Simulation summary

The Ta_Al defect in wurtzite aluminum nitride (charge +1, spin 1/2, about Cs symmetry, nucleus: N with 3 Al at 1.89 to 1.90 Å and 1 Ta at 2.03 Å, 2.03 Å from the atom with the most spin) was studied in PBEsol on HSE06 geometries, where its isotropic hyperfine parameter A_iso of ¹⁴N equals -1.17 MHz, its dipolar hyperfine coupling T of ¹⁴N (A∥ = A_iso + 2T) equals 2.63 MHz, its e²Qq/h (¹⁴N) equals 0.51 MHz and its Voronoi spin population of the atom equals 0.066 electrons.

Within DD-PBE0 on HSE06 geometries, the (N_O–B_Si) defect complex in sinoite (disilicon dinitride oxide) (charge +1, spin 1/2, about C1 symmetry, nucleus: N with 1 N at 1.53 Å and 1 Si at 1.75 Å, part of the defect and with the most spin) is found to have an isotropic hyperfine parameter A_iso of ¹⁴N of 22.7 MHz, a dipolar hyperfine coupling T of ¹⁴N (A∥ = A_iso + 2T) of 42.8 MHz, an e²Qq/h (¹⁴N) of -6.40 MHz and a Voronoi spin population of the atom of 0.863 electrons.

Vanadium (V, which isn't a vacancy) on B's site in BN (space group F-43m) (charge -1, spin 3/2, about C3v symmetry, nucleus: N with 3 B at 1.50 to 1.51 Å and 1 V at 1.86 Å, 1.86 Å from the atom with the most spin, mean of 3 alike) was studied in PBEsol on HSE06 geometries, where its isotropic hyperfine parameter A_iso of ¹⁴N equals -2.46 MHz, its dipolar hyperfine coupling T of ¹⁴N (A∥ = A_iso + 2T) equals -0.28 MHz, its e²Qq/h (¹⁴N) equals -2.06 MHz and its Voronoi spin population of the atom equals 0.040 electrons.

Within r2SCAN on HSE06 geometries, the Cd_Si defect in beta-silicon nitride (charge -1, spin 1/2, about Cs symmetry, nucleus: N with 3 Si at 1.74 to 1.77 Å, 2.87 Å from the atom with the most spin, mean of 2 alike) (remark: in a test radical the isotropic part was over 25% off the all-electron value) is found to have an isotropic hyperfine parameter A_iso of ¹⁴N of 5.83 MHz and a dipolar hyperfine coupling T of ¹⁴N (A∥ = A_iso + 2T) of 4.17 MHz.

Within PBEsol on HSE06 geometries, the (V_Ga–Mn_Ga) defect complex in wurtzite gallium(III) nitride (charge 0, spin 5/2, about Cs symmetry, nucleus: N with 3 Ga at 1.92 to 1.93 Å, 3.86 Å from the atom with the most spin, mean of 2 alike) (remark: may be spin-contaminated; not a gapped ground state in this method) is found to have an isotropic hyperfine parameter A_iso of ¹⁴N of 4.79 MHz, a dipolar hyperfine coupling T of ¹⁴N (A∥ = A_iso + 2T) of 5.81 MHz, an e²Qq/h (¹⁴N) of 2.50 MHz and a Voronoi spin population of the atom of 0.648 electrons.

Within HSE06 hybrid DFT, the (N_O–N_O) defect complex in tetragonal ZrSiO4 (zirconium orthosilicate) (space group I4_1/amd, No. 141) (charge +1, spin 1/2, about C1 symmetry, nucleus: N with 1 N at 1.36 Å, 1 Si at 1.77 Å and 2 Zr at 2.25 to 2.43 Å, part of the defect, 1.36 Å from the atom with the most spin) (remark: a lower, rearranged state exists) is found to have an isotropic hyperfine parameter A_iso of ¹⁴N of 12.7 MHz, a dipolar hyperfine coupling T of ¹⁴N (A∥ = A_iso + 2T) of 12.9 MHz, an e²Qq/h (¹⁴N) of 4.08 MHz, an electric field gradient asymmetry parameter of 0.85, a Voronoi spin population of the atom of 0.243 electrons and an atomic s spin population ρs (PAW sphere) of 0.007 electrons.

N on O's site next to Sr on Hf's site in HfZrO4 (space group Pc) (polar orthorhombic phase, Hf and Zr in alternate (001) planes, charge 0, spin 1/2, on the O site with 2 Hf and 1 Zr at a mean 2.11 Å, about C1 symmetry, nucleus: N with 1 O at 1.38 Å, 1 Hf at 2.17 Å, 1 Zr at 2.19 Å and 1 Sr at 2.70 Å, part of the defect and with the most spin) was studied in PBEsol on HSE06 geometries, where its isotropic hyperfine parameter A_iso of ¹⁴N equals 17.4 MHz, its dipolar hyperfine coupling T of ¹⁴N (A∥ = A_iso + 2T) equals 34.7 MHz, its e²Qq/h (¹⁴N) equals -6.08 MHz and its Voronoi spin population of the atom equals 0.670 electrons.